First-principles data

r2SCAN+rVV10 predicts that HCl adsorbed on bare monoclinic WO3(001) (coverage 0.92 per nm², intact) has a deformation energy of the substrate of 0.16 eV, a molecular deformation energy on adsorption of 0.05 eV, a ΔE_int of the deformed adsorbate and slab of -0.86 eV, a nonlocal correlation contribution to the adsorption energy (dispersion) of -0.19 eV, a ΔE_ZPE on adsorption of 0.05 eV and a maximum harmonic frequency of the adsorbate of 2177 cm-1.
r2SCAN on HSE06 geometries gives the H interstitial (H(i)) in 3C-SiC [No. 216] (3C polytype, charge 0, spin 1/2, about Cs symmetry, nucleus: C with 4 Si at 1.87 to 1.89 Å, 4.42 Å from the atom with the most spin, mean of 3 alike) (remark: this charge is never the stable one; the cell is far too small for this state; in a test radical the isotropic part was over 25% off the all-electron value) a carbon-13 contact hyperfine coupling of 30.7 MHz and an axial component b of the carbon-13 hyperfine tensor (A∥ = a + 2b) of 0.32 MHz.
rev-vdW-DF2 gives SiH3SiHSiH3 adsorbed on Ni/Si-terminated NiSi(111) precovered with 2.6 Si per nm² (1.16 nm² cell) (remark: this method missed its lab check on clean surfaces) an E_f (vs. SiH4(g), H2(g)) of -0.86 eV and a shift in adsorption energy vs. the clean surface (positive if weaker) of 0.31 eV.
ωB97M-V//ωB97X-D3(BJ) gives the gas-phase dissociative electron attachment e⁻ + CMe → C + CH3⁻ (remark: not checked against measurements) a 0 K thermochemical limit for the reaction of 3.74 eV.
RPBE//rev-vdW-DF2 gives the reaction cyclo[CH(SiI3)CHCHCHCH]* → (Cp)* + SiI3* on Si-terminated CoSi2(111) (remark: not checked against measurements) a ΔE of reaction with adsorbates at infinite separation of -0.62 eV.
r2SCAN gives the 11 O atoms (those within 4 Å of the defect) at an O vacancy (charge +2; the missing O was bonded to 2 Ga and 1 Zn; nearest metals Zn at 1.9 Å, Ga at 2.1 Å, Ga at 2.7 Å, In at 3.6 Å and Ga at 3.8 Å) in glassy InGaZnO4 (remark: not checked against measurements; a learned potential made the glass; includes a lasting rearrangement of the glass; without the cell's charged background, about 0.2 eV higher per unit of positive charge) a mean initial-state chemical shift in O 1s binding energy with respect to the same sites in the defect-free host of -0.18 eV.
r2SCAN predicts that the 11 O atoms (those within 4 Å of the defect) at an O vacancy (charge 0; the missing O was bonded to 2 In and 1 Ga; nearest metals In at 1.6 Å, In at 1.8 Å, Ga at 2.2 Å, Ga at 3.6 Å and Ga at 3.7 Å) in amorphous indium gallium oxide with an atomic In:Ga ratio of 1:1 (remark: not checked against measurements; a learned potential made the glass) has a mean initial-state chemical shift in O 1s binding energy with respect to the same sites in the defect-free host of 0.00 eV.
rev-vdW-DF2 gives CO adsorbed on the Ru (0001) facet (remark: this method missed its lab check) an adsorption energy E_ads (negative = bound) of -2.03 eV and a reaction energy to form it from the gases CH4, H2O and H2 of 0.72 eV.
ωB97M(2)//PBE0-D3(BJ) predicts that the gas-phase reaction GaMe2(NEtMe) → GaHMe2 + MeN=CHMe (remark: not checked against measurements) has an enthalpy of reaction at 298 K of 126.7 kJ/mol.
optB88-vdW//rev-vdW-DF2 predicts that the reaction Ni(CH2CHCH2)(Cp)* + H* → Ni(Cp)* + CH3CHCH2* on Ni-terminated δ-Ni2Si(100) (axes b < a < c) (remark: the same calculation in rev-vdW-DF2 missed its lab check; only an estimate, as no saddle converged) has a ΔE‡ from the separately adsorbed reactants of 0.67 eV.
r2SCAN + a Boltzmann size-effect model predicts that hexagonal NbS [No. 187] (monocrystalline with (10-11) top facet, current flow along [-12-10], zero surface specularity) (remark: not checked against measurements; its bulk resistivity comes from a calculation that missed its lab check) has a square-wire resistivity at 295 K and 5 nm linewidth of 43.4 uOhm cm, a square-wire resistivity at 295 K and 10 nm linewidth of 32.9 uOhm cm and a square-wire resistivity at 295 K and 20 nm linewidth of 27.8 uOhm cm.
LDA gives Ca/O co-doped Al0.67Sc0.33N (4.17% Ca on metal sites, 4.17% O on anion sites) constrained to the flat-layered hexagonal geometry (σ = 0, single SQS configuration, Al30Sc16Ca2N46O2) (remark: the same calculation in HSE06 missed its lab check) a calculated electronic band gap (counting any defect levels) of 1.44 eV.